{"compound": "cubic indium oxide", "system": "Fe_i center, q = +3, S = 5/2, without phonon–carrier scattering, n_def = 1×10²⁰ cm⁻³", "method": "PBEsol (partly with r2SCAN force constants) + T-matrix and Boltzmann transport", "remark": "the same calculation in r2SCAN missed its lab check on dopants that give free carriers; the defect's scattering is probably a little low; leaves out scattering by the defect's spin or reorientation; rough, as an atom is too loosely held to be harmonic", "reduction in lattice thermal conductivity at 300 K [%]": 54, "excess thermal resistivity at 300 K [m K/kW]": 92}
{"compound": "4H-SiC", "space_group": "P63mc", "system": "interstitial B, 4H polytype, charge +1, no free-carrier scattering, 1e20 defects/cm³, averaged over directions", "method": "PBEsol (partly with r2SCAN force constants) + T-matrix and Boltzmann transport", "remark": "the same calculation in r2SCAN missed its lab check on dopants that give free carriers; the defect's scattering is probably a little low; from a small supercell, whose images affect the defect strongly", "reduction in lattice thermal conductivity at 300 K [%]": 37, "excess thermal resistivity at 300 K [m K/kW]": 1.4}
{"compound": "cubic boron phosphide", "system": "S_P center, charge state +1, free-carrier scattering neglected, defect concentration 1 × 10²⁰ cm⁻³", "method": "r2SCAN + T-matrix and Boltzmann transport", "remark": "this method missed its lab check on dopants that give free carriers", "reduction in lattice thermal conductivity at 300 K [%]": 5.0, "excess thermal resistivity at 300 K [m K/kW]": 0.11}
{"compound": "magnesium oxide", "system": "Sn_Mg center, with 1 × 10²⁰ cm⁻³ of charge-neutral defects", "method": "r2SCAN + T-matrix and Boltzmann transport", "remark": "this method missed its lab check", "reduction in lattice thermal conductivity at 300 K [%]": 33, "excess thermal resistivity at 300 K [m K/kW]": 9.2}
{"compound": "gallium nitride", "system": "P_Ga center, defect charge +2, conc. 1E20 cm-3, w/o free-carrier scattering, directional avg.", "method": "PBEsol (partly with r2SCAN force constants) + T-matrix and Boltzmann transport", "remark": "the same calculation in r2SCAN missed its lab check on dopants that give free carriers; the defect's scattering is probably a little low", "reduction in lattice thermal conductivity at 300 K [%]": 38, "excess thermal resistivity at 300 K [m K/kW]": 2.7}
{"compound": "cubic carbon", "space_group": "Fd-3m, No. 227", "system": "Ce_C center, charge state +2, free-carrier scattering neglected, defect concentration 1 × 10²⁰ cm⁻³", "method": "HSE06 (partly with r2SCAN force constants) + T-matrix and Boltzmann transport", "remark": "the same calculation in r2SCAN missed its lab check on dopants that give free carriers; from a small supercell, whose images affect the defect strongly", "reduction in lattice thermal conductivity at 300 K [%]": 85, "excess thermal resistivity at 300 K [m K/kW]": 2.1}
{"compound": "aluminum nitride", "system": "Zr_Al center, charge q = 0, spin moment 1 μ_B, n_def = 1×10²⁰ cm⁻³, orientationally averaged", "method": "r2SCAN + T-matrix and Boltzmann transport", "remark": "this method missed its lab check; leaves out scattering by the defect's spin or reorientation; the change in the bonds probably reaches beyond the atoms calculated; the force constants are rough", "reduction in lattice thermal conductivity at 300 K [%]": 74, "excess thermal resistivity at 300 K [m K/kW]": 8.3}
{"compound": "diamond-cubic Ge", "space_group": "Fd-3m", "system": "interstitial Na, charge +1, no free-carrier scattering, 1e20 defects/cm³", "method": "PBEsol (partly with r2SCAN force constants) + T-matrix and Boltzmann transport", "remark": "the same calculation in r2SCAN missed its lab check on dopants that give free carriers; the host's gap nearly or wholly closes in this functional", "reduction in lattice thermal conductivity at 300 K [%]": 20, "excess thermal resistivity at 300 K [m K/kW]": 5.0}
{"compound": "beta-silicon nitride", "system": "As_Si center, defect charge +1, conc. 1E20 cm-3, w/o free-carrier scattering, directional avg.", "method": "HSE06 (partly with r2SCAN force constants) + T-matrix and Boltzmann transport", "remark": "the same calculation in r2SCAN missed its lab check on dopants that give free carriers; the defect's scattering is probably a little low; this method makes the pure crystal's conductivity far too high; a defect's relative effect may be much too large", "reduction in lattice thermal conductivity at 300 K [%]": 43}
{"compound": "α-alumina", "system": "Zr_Al center, defect charge +1, conc. 1E20 cm-3, w/o free-carrier scattering, directional avg.", "method": "r2SCAN + T-matrix and Boltzmann transport", "remark": "this method missed its lab check on dopants that give free carriers; the defect's scattering is probably a little low", "reduction in lattice thermal conductivity at 300 K [%]": 27, "excess thermal resistivity at 300 K [m K/kW]": 9.5}
{"compound": "silicon", "system": "Ag_i center, charge state +1, free-carrier scattering neglected, defect concentration 1 × 10²⁰ cm⁻³", "method": "PBEsol (partly with r2SCAN force constants) + T-matrix and Boltzmann transport", "remark": "the same calculation in r2SCAN missed its lab check on dopants that give free carriers", "reduction in lattice thermal conductivity at 300 K [%]": 59, "excess thermal resistivity at 300 K [m K/kW]": 11}
{"compound": "aluminum arsenide", "system": "H_As center, q = 0, H displaced into an interstitial–vacancy-like geometry, n_def = 1 × 10²⁰ cm⁻³", "method": "HSE06 (partly with r2SCAN force constants) + T-matrix and Boltzmann transport", "remark": "the same calculation in r2SCAN missed its lab check", "reduction in lattice thermal conductivity at 300 K [%]": 72, "excess thermal resistivity at 300 K [m K/kW]": 26}
{"compound": "cubic boron nitride", "space_group": "F-43m, No. 216", "system": "Ru_B center, charge state +1, free-carrier scattering neglected, defect concentration 1 × 10²⁰ cm⁻³", "method": "PBEsol (partly with r2SCAN force constants) + T-matrix and Boltzmann transport", "remark": "the same calculation in r2SCAN missed its lab check on dopants that give free carriers; the defect's scattering is probably a little low; from a small supercell, whose images affect the defect strongly", "reduction in lattice thermal conductivity at 300 K [%]": 59, "excess thermal resistivity at 300 K [m K/kW]": 1.7}
{"compound": "gallium arsenide", "system": "Er_Ga center, with 1 × 10²⁰ cm⁻³ of charge-neutral defects", "method": "PBEsol (partly with r2SCAN force constants) + T-matrix and Boltzmann transport", "remark": "the same calculation in r2SCAN missed its lab check; from a small supercell, whose images affect the defect strongly", "reduction in lattice thermal conductivity at 300 K [%]": 53, "excess thermal resistivity at 300 K [m K/kW]": 32}
{"compound": "gallium phosphide", "system": "Si_i center, charge state +2, free-carrier scattering neglected, defect concentration 1 × 10²⁰ cm⁻³", "method": "HSE06 (partly with r2SCAN force constants) + T-matrix and Boltzmann transport", "remark": "the same calculation in r2SCAN missed its lab check on dopants that give free carriers; the defect's scattering is probably a little low; from a small supercell, whose images affect the defect strongly", "reduction in lattice thermal conductivity at 300 K [%]": 48, "excess thermal resistivity at 300 K [m K/kW]": 8.2}
{"compound": "rhombohedral indium gallium zinc oxide", "space_group": "R3m, No. 160", "system": "Fe_Ga center, direction-averaged, ordered cell, neutral charge state with 5 unpaired electrons, n_def = 1×10^20 cm^-3", "method": "r2SCAN + T-matrix and Boltzmann transport", "remark": "this method missed its lab check; leaves out scattering by the defect's spin or reorientation; the real, disordered material conducts heat much less well; probably a little high, from the phonon mesh", "reduction in lattice thermal conductivity at 300 K [%]": 0.69, "excess thermal resistivity at 300 K [m K/kW]": 0.28}
{"compound": "zinc telluride", "system": "Cd_Zn center, with 1 × 10²⁰ cm⁻³ of charge-neutral defects", "method": "r2SCAN + T-matrix and Boltzmann transport", "remark": "this method missed its lab check; a lower structure may have been missed; this charge state may not be the stable one", "reduction in lattice thermal conductivity at 300 K [%]": 19, "excess thermal resistivity at 300 K [m K/kW]": 13}
{"compound": "zinc oxide", "system": "Li_Zn center, defect charge -1, conc. 1E20 cm-3, w/o free-carrier scattering, directional avg.", "method": "PBEsol (partly with r2SCAN force constants) + T-matrix and Boltzmann transport", "remark": "the same calculation in r2SCAN missed its lab check on dopants that give free carriers; the defect's scattering is probably a little low", "reduction in lattice thermal conductivity at 300 K [%]": 18, "excess thermal resistivity at 300 K [m K/kW]": 4.6}
{"compound": "wurtzite beryllium oxide", "system": "vacant Be lattice site, defect charge -2, conc. 1E20 cm-3, w/o free-carrier scattering, directional avg.", "method": "PBEsol (partly with r2SCAN force constants) + T-matrix and Boltzmann transport", "remark": "the same calculation in r2SCAN missed its lab check on dopants that give free carriers; the defect's scattering is probably a little low; a lower structure may have been missed; this charge state may not be the stable one", "reduction in lattice thermal conductivity at 300 K [%]": 49, "excess thermal resistivity at 300 K [m K/kW]": 2.6}
{"compound": "tetragonal rutile tin dioxide", "system": "W_Sn center, defect charge +2, conc. 1E20 cm-3, w/o free-carrier scattering, directional avg.", "method": "r2SCAN + T-matrix and Boltzmann transport", "remark": "this method missed its lab check on dopants that give free carriers; the defect's scattering is probably a little low; the change in the bonds probably reaches beyond the atoms calculated", "reduction in lattice thermal conductivity at 300 K [%]": 31, "excess thermal resistivity at 300 K [m K/kW]": 9.5}
{"compound": "cubic boron arsenide", "space_group": "F-43m, No. 216", "system": "Cu_i center, charge state +1, free-carrier scattering neglected, defect concentration 1 × 10²⁰ cm⁻³", "method": "r2SCAN + T-matrix and Boltzmann transport", "remark": "this method missed its lab check on dopants that give free carriers", "reduction in lattice thermal conductivity at 300 K [%]": 89, "excess thermal resistivity at 300 K [m K/kW]": 5.5}
{"compound": "indium phosphide", "system": "F_P center, q = 0, F displaced into an interstitial–vacancy-like geometry, n_def = 1 × 10²⁰ cm⁻³", "method": "r2SCAN + T-matrix and Boltzmann transport", "remark": "this method missed its lab check; rough, as an atom is too loosely held to be harmonic", "reduction in lattice thermal conductivity at 300 K [%]": 77, "excess thermal resistivity at 300 K [m K/kW]": 52}
{"compound": "zincblende Ge0.5Si0.5", "space_group": "F-43m, No. 216", "system": "Bi_Ge center, ordered cell, defect charge +1, defect density 1e20 cm⁻³, scattering by free carriers not included", "method": "r2SCAN + T-matrix and Boltzmann transport", "remark": "this method missed its lab check on dopants that give free carriers; the real, disordered material conducts heat much less well", "reduction in lattice thermal conductivity at 300 K [%]": 67, "excess thermal resistivity at 300 K [m K/kW]": 16}
{"compound": "indium arsenide", "system": "O_As center, charge state +1, free-carrier scattering neglected, defect concentration 1 × 10²⁰ cm⁻³", "method": "HSE06 (partly with r2SCAN force constants) + T-matrix and Boltzmann transport", "remark": "the same calculation in r2SCAN missed its lab check on dopants that give free carriers; the defect's scattering is probably a little low", "reduction in lattice thermal conductivity at 300 K [%]": 64, "excess thermal resistivity at 300 K [m K/kW]": 65}